Simulation summary

the gas-phase abstraction Ni(tmeda)Cl2 + CH3 → Ni(tmeda)Cl + CH3Cl, tmeda: tetramethylethylenediamine by ωB97M-V//ωB97X-D3(BJ) (remark: this method missed its lab check on transition metals' reaction enthalpies) => enthalpy change from reactants to products at 298 K -3.6 kJ mol⁻¹, Δ_rG(100 °C, 1 bar) -9.5 kJ mol⁻¹, Δ_rG(200 °C, 1 bar) -10.4 kJ mol⁻¹, Δ_rG(300 °C, 1 bar) -10.8 kJ mol⁻¹, Δ_rG(400 °C, 1 bar) -11.0 kJ mol⁻¹